When Si (Fd-3m) doped with 0.781 at.% substitutional S (3.9×10²⁰ cm⁻³) (periodic charge-neutral doping, pristine r2SCAN lattice constants, SOC not included) is calculated with DFT (r2SCAN) (remark: not checked against measurements; its carriers are neither clearly free nor bound; the conduction band edge is ill-defined), the shift with doping of the lowest-lying state of the split conduction band minimum (CBM) is -0.175 eV, the spectral weight of the lowest level formed by splitting of the conduction band edge Ec is 52 %, the dopant-induced shift of the second-lowest CBM sublevel is 0.054 eV, the unfolded spectral weight of the second-lowest component of the split conduction band minimum is 25 %, the shift of the third-lowest component of the split CBM relative to the undoped CBM is 0.220 eV and the percentage spectral weight of the third-lowest split CBM level is 21 %.
When InSb:C (F-43m, N_C = 2.3×10²⁰ cm⁻³, 1.56% of Sb sites) (non-SOC calculation, ordered array of charge-neutral dopants, undoped r2SCAN+rVV10 cell parameters) is calculated with TASK on r2SCAN geometries (remark: not checked against measurements), the shift with doping of the lowest-lying state of the split conduction band minimum (CBM) is -0.138 eV, the spectral weight of the lowest level formed by splitting of the conduction band edge Ec is 88 %, the dopant-induced shift of the second-lowest CBM sublevel is 0.597 eV and the unfolded spectral weight of the second-lowest component of the split conduction band minimum is 9 %.
We ran TASK on r2SCAN geometries on Ge_Mg-doped MgZnO2 (Pmc21) at 6.25% site fraction, 1.3×10²¹ Ge/cm³ (chemically ordered alloy, periodic neutral impurities, r2SCAN lattice of the undoped host, spin-orbit coupling neglected) (remark: not checked against measurements) and found that its shift with doping of the lowest-lying state of the split conduction band minimum (CBM) is -2.296 eV, its spectral weight of the lowest level formed by splitting of the conduction band edge Ec is 16 %, its dopant-induced shift of the second-lowest CBM sublevel is 0.332 eV and its unfolded spectral weight of the second-lowest component of the split conduction band minimum is 80 %.
When Se-doped AlN (P63mc, 2.78% of N sites substituted, 1.3×10²¹ cm⁻³) (q = 0 dopants in a periodic supercell, undoped-host r2SCAN lattice parameters, site symmetry Cs, scalar-relativistic) is calculated with LAK on r2SCAN geometries (remark: not checked against measurements), the ΔE on doping (lowest sublevel of the split CB edge, majority spin) is -1.583 eV, the fraction of the majority-spin conduction-band-edge spectral weight in the lowest of its split levels is 14 %, the 2nd-lowest majority-spin CBM sublevel shift (doped minus undoped) is 0.050 eV and the share of spectral weight in the second-lowest sublevel of the split CBM, majority spin is 74 %.
We ran TASK on r2SCAN+rVV10 geometries on HfS2 (P-3m1) with Br on 2.08% of the S sites (6.2×10²⁰ cm⁻³) (bulk layered crystal, periodic array of neutral dopants, at the undoped r2SCAN+rVV10 lattice, no spin-orbit coupling) (remark: not checked against measurements) and found that its shift with doping of the lowest-lying state of the split conduction band minimum (CBM) is -0.080 eV, its spectral weight of the lowest level formed by splitting of the conduction band edge Ec is 27 %, its dopant-induced shift of the second-lowest CBM sublevel is -0.019 eV, its unfolded spectral weight of the second-lowest component of the split conduction band minimum is 62 %, its shift of the third-lowest component of the split CBM relative to the undoped CBM is 0.136 eV and its percentage spectral weight of the third-lowest split CBM level is 9 %.
We ran LAK on r2SCAN geometries on InAs:Pb (F-43m, [Pb] = 1.1×10²¹ cm⁻³, 6.25% of the In sublattice) (non-SOC calculation, ordered array of charge-neutral dopants, undoped r2SCAN+rVV10 cell parameters) (remark: not checked against measurements; its carriers are neither clearly free nor bound; the conduction band edge is ill-defined) and found that its ΔE on doping (lowest sublevel of the split CB edge, majority spin) is -0.392 eV, its fraction of the majority-spin conduction-band-edge spectral weight in the lowest of its split levels is 78 %, its 2nd-lowest majority-spin CBM sublevel shift (doped minus undoped) is 0.768 eV and its share of spectral weight in the second-lowest sublevel of the split CBM, majority spin is 20 %.
We ran HSE06 on r2SCAN geometries on ZnTe:Br (F-43m, N_Br = 5.6×10²⁰ cm⁻³, 3.12% of Te sites) (non-SOC calculation, ordered array of charge-neutral dopants, undoped r2SCAN+rVV10 cell parameters) (remark: not checked against measurements) and found that its shift with doping of the lowest-lying state of the split conduction band minimum (CBM) is -0.241 eV, its spectral weight of the lowest level formed by splitting of the conduction band edge Ec is 74 %, its dopant-induced shift of the second-lowest CBM sublevel is 0.200 eV and its unfolded spectral weight of the second-lowest component of the split conduction band minimum is 24 %.
We ran TASK on r2SCAN geometries on GaSb:O (F-43m, [O] = 1.1×10²¹ cm⁻³, 6.25% of the Sb sublattice) (neutral-dopant supercell, cell held at the pristine r2SCAN+rVV10 lattice, point symmetry 3m at the site, spin-orbit coupling omitted) (remark: not checked against measurements; another form is close in energy, and other methods may prefer it; its carriers are neither clearly free nor bound; the conduction band edge is ill-defined) and found that its shift with doping of the lowest-lying state of the split conduction band minimum (CBM) is -1.123 eV, its spectral weight of the lowest level formed by splitting of the conduction band edge Ec is 53 %, its dopant-induced shift of the second-lowest CBM sublevel is 0.839 eV, its unfolded spectral weight of the second-lowest component of the split conduction band minimum is 28 %, its shift of the third-lowest component of the split CBM relative to the undoped CBM is 1.190 eV and its percentage spectral weight of the third-lowest split CBM level is 10 %.
When the 2H polytype of MoSe2 (P63/mmc) with fluorine replacing 6.25% of the selenium (2.0×10²¹ dopant atoms per cm³) (3D bulk layered phase, charge-neutral ordered dopants, undoped r2SCAN+rVV10 cell, dopant site with only a mirror plane (m), no spin-orbit) is calculated with r2SCAN on r2SCAN+rVV10 geometries (remark: not checked against measurements; another form is close in energy, and other methods may prefer it), the ΔE on doping (lowest sublevel of the split CB edge, majority spin) is -0.900 eV, the fraction of the majority-spin conduction-band-edge spectral weight in the lowest of its split levels is 7 %, the 2nd-lowest majority-spin CBM sublevel shift (doped minus undoped) is -0.097 eV, the share of spectral weight in the second-lowest sublevel of the split CBM, majority spin is 35 %, the doping-induced energy shift of the 3rd-lowest sublevel of the split conduction band edge, majority spin is -0.001 eV and the spectral weight of the third-lowest level into which the conduction band edge splits, majority spin is 11 %.
We ran LAK on r2SCAN geometries on SiGe:Mn (F-43m, N_Mn = 7.3×10²⁰ cm⁻³, 3.12% of Ge sites) (chemically ordered alloy, periodic neutral impurities, r2SCAN lattice of the undoped host, spin-orbit coupling neglected) (remark: not checked against measurements; its carriers are neither clearly free nor bound) and found that its spin-down (minority) shift on doping of the lowest branch of the split conduction band edge is -0.080 eV, its spectral weight of the lowest level of the split conduction band edge (minority spin) is 74 %, its shift due to doping of the second-lowest minority-spin level arising from the splitting of the conduction band minimum (CBM) is 0.114 eV, its host CBM character of the second-lowest CBM-derived minority-spin level is 7 %, its ΔE on doping of the third-lowest level into which the CB edge splits, minority spin is 0.500 eV and its third-lowest split CB-edge level spectral weight, minority spin is 12 %.
We ran TASK on r2SCAN geometries on heavily Si-doped GaAlAs2 (P-4m2) with 3.12% substitution on the Ga sublattice (3.4×10²⁰ cm⁻³) (chemically ordered alloy, periodic neutral impurities, r2SCAN lattice of the undoped host, spin-orbit coupling neglected) (remark: not checked against measurements) and found that its shift with doping of the lowest-lying state of the split conduction band minimum (CBM) is -0.134 eV, its spectral weight of the lowest level formed by splitting of the conduction band edge Ec is 40 %, its dopant-induced shift of the second-lowest CBM sublevel is -0.044 eV and its unfolded spectral weight of the second-lowest component of the split conduction band minimum is 48 %.
We ran HSE06 on r2SCAN+rVV10 geometries on 2H-stacked MoSe2 (P63/mmc) in which bromine substitutes for 2.08% of the selenium atoms (impurity density 6.7×10²⁰ cm⁻³) (periodically doped bulk layered solid, neutral dopants, cell held at the pristine r2SCAN+rVV10 size and shape, no spin-orbit interaction) (remark: not checked against measurements; its carriers are neither clearly free nor bound) and found that its ΔE on doping (lowest sublevel of the split CB edge, majority spin) is -0.172 eV, its fraction of the majority-spin conduction-band-edge spectral weight in the lowest of its split levels is 37 %, its 2nd-lowest majority-spin CBM sublevel shift (doped minus undoped) is -0.014 eV and its share of spectral weight in the second-lowest sublevel of the split CBM, majority spin is 52 %.